DFT results

Task: estimate the PBEsol result for tetragonal Cu₂Pd₃ (space group P4/mmm).
Answer: density of states N(E) averaged over approximately E_F ± 0.2 eV 1.055 states/eV per atom, Hill-averaged shear modulus G_H 52.88 GPa, Young's modulus (Voigt–Reuss–Hill average) 145.1 GPa, c11 264.2 GPa, c12 130.4 GPa and c13 177.5 GPa

Q: What does r2SCAN give for the point defect Si(Ge) (7-fold site) in rhombohedral Al₆PtY₂Ge₄ (space group R3̄m) (1 in 16)?
A: The substitution energy is 0.27 eV.

Q: What does TM give for orthorhombic Mo₂WTa (010) (space group Imm2) (9.0 Å film)?
A: The density of states N(E) averaged over approximately E_F ± 0.2 eV is 0.703 states/eV per atom.

Task: estimate the PBEsol result for trigonal Al₅Ag (101̄0) (space group P3̄m1) (9.9 Å film).
Answer: specific surface energy 1.04 J/m2

Q: What does HSE06 give for the point defect Te(S) in tetragonal Al₂SSe₂ (space group I4₁md) (1 in 6)?
A: The substitution energy is 0.90 eV.

Task: estimate the HSE06 result for SnGe6 (space group P-1).
Answer: calculated width of the largest electronic gap close to E_F 0.244 eV and calculated HOMO-LUMO energy gap ΔE_HL 0.244 eV

Task: estimate the HSE06 result for the (110) surface of VFeGa (space group I4mm) (6.0 Å film).
Answer: calculated E_g 0.00 eV

Task: estimate the PET-OMAD-S (machine-learned potential) result for hexagonal MgCN₂ (112̄0) (space group P6₃/mmc) (6.5 Å film).
Answer: specific surface energy 0.72 J/m2